Within r2SCAN+rVV10, K<sub>2</sub>NaSbSe<sub>4</sub> (I-42m) is found to have an EFG V<sub>zz</sub> (K) of -1.81 ×10²¹ V/m², an EFG asymmetry parameter η at the K site of 0.79, a K quadrupolar coupling constant C<sub>Q</sub> (absolute value) of 2.64 MHz, a highest ν<sub>NQR</sub>(K) of 1.45 MHz, an EFG V<sub>zz</sub> (Na) of -0.74 ×10²¹ V/m² and an EFG asymmetry parameter η at the Na site of 0.00. Within r²SCAN, the calcium rhodium arsenide CaRh<sub>5</sub>As<sub>2</sub> (Immm) is found to have an EFG V<sub>zz</sub> (Ca) of 1.60 ×10²¹ V/m², an EFG asymmetry parameter η at the Ca site of 0.44, a Ca quadrupolar coupling constant C<sub>Q</sub> (absolute value) of 1.58 MHz, a highest ν<sub>NQR</sub>(Ca) of 0.332 MHz, an EFG V<sub>zz</sub> (As) of 10.2 ×10²¹ V/m² and an EFG asymmetry parameter η at the As site of 0.35. the barium bismuth oxide Ba<sub>3</sub>Bi<sub>2</sub>O<sub>7</sub> (I4/mmm) was studied in r²SCAN, where its K<sub>0</sub> equals 104 GPa. Within r²SCAN, Mn<sub>2</sub>Fe(CN)<sub>6</sub> (P-31m) is found to have an average volume of manganese atoms by Bader partitioning of 10.4 Å3, an average volume of iron atoms by Bader partitioning of 7.8 Å3, an average volume of carbon atoms by Bader partitioning of 10.1 Å3 and an average volume of nitrogen atoms by Bader partitioning of 17.9 Å3. C<sub>23</sub>H<sub>15</sub>NO (P-1) was studied in r2SCAN+rVV10, where its hole effective mass at 21 degrees from the direction perpendicular to the bc plane equals 5.0 m_e, its hole effective mass at 17° from [1−1−1] equals 16 m_e and its hole effective mass at 15° from [11−1] equals 50 m_e. Within r²SCAN, intermetallic Hf<sub>2</sub>NbAu (P4/mmm) is found to have a K<sub>0</sub> of 144 GPa. Within HSE06, the cesium protactinium oxide Cs<sub>2</sub>PaO<sub>4</sub> (I4/mmm) is found to have a theoretical energy band gap of 0.51 eV. MgNi2(PO4)2 (C2/c) was studied in r2SCAN+U, where its net magnetic moment μ equals 0.00 Bohr magnetons per atom. Within r²SCAN, the titanium aluminum oxide Ti<sub>3</sub>AlO (Cmcm) is found to have an unscreened free-electron (Drude) plasma energy of 3.07 eV, a smallest principal Drude plasma energy ħω_p of 2.12 eV, a lowest volume plasmon energy E<sub>p</sub> of 16.58 eV, a total solar absorptance of an opaque surface of 45 %, a visible transmittance T<sub>vis</sub> at a film thickness of 10 nm of 23 % and a hyperbolic bandwidth of 0.00 eV. Within HSE06, AgScP<sub>2</sub>O<sub>7</sub> (C2) is found to have a theoretical E<sub>g</sub>^dir of 5.36 eV and a theoretical fundamental gap including spin–orbit effects of 4.93 eV. CaH<sub>4</sub>I<sub>2</sub>O<sub>10</sub>·4H<sub>2</sub>O (C2/c) was studied in r2SCAN+rVV10, where its first-neighbor distance r(H–O) equals 0.97 Å, its first-neighbor distance r(I–O) equals 1.78 Å and its first-neighbor distance r(Ca–O) equals 2.37 Å. Within r²SCAN, KTlF4 (P31) is found to have an energy offset between the first and second valence bands of 0.00 eV. Within r²SCAN, intermetallic Ba<sub>3</sub>Ca<sub>2</sub>Ag<sub>2</sub> (C2/m) is found to have a partial DOS of Ba 5d states at E<sub>F</sub> per eV and Ba atom of 1.26, a partial DOS of Ca 3d states at E<sub>F</sub> per eV and Ca atom of 0.54 and a partial DOS of Ag 4d states at E<sub>F</sub> per eV and Ag atom of 0.028. Within r²SCAN, double perovskite Pb<sub>2</sub>MgTeO<sub>6</sub> (Fm-3m) is found to have a 11 component of the elastic stiffness tensor in Voigt notation of 223 GPa, a 12 component of the elastic stiffness tensor in Voigt notation of 93.0 GPa and a 44 component of the elastic stiffness tensor in Voigt notation of 76.7 GPa. Within r²SCAN, Bi<sub>4</sub>O<sub>5</sub>Br<sub>2</sub> (P2<sub>1</sub>) is found to have an effective mass of electrons along the crystallographic b axis of 0.35 m_e, a conduction-band effective mass at 2° from [101] of 0.46 m_e and a conduction-band effective mass at 15° from [10−1] of 2.4 m_e. C10H18CoN2O8 (P21/c) was studied in r2SCAN+rVV10, where its CBM effective mass equals 8.60 m_e.